{"compound": "atomic H adsorbed on Rh(111) precovered with 6.0 NH per nm²", "system": "1.01 nm² cell", "method": "rev-vdW-DF2", "shortest H-Rh distance (adsorbate H, surface Rh) [Å]": 1.84}